Q: What does r2SCAN give for Ba5RhAu2 [C2/c]?
A: The resistivity times mean free path along worst axis is 54.3 ×10⁻¹⁶ Ω m².

Task: estimate the r2SCAN result for Hf4C2AsP [P-6m2].
Answer: resistivity times mean free path along worst axis 71.5 ×10⁻¹⁶ Ω m²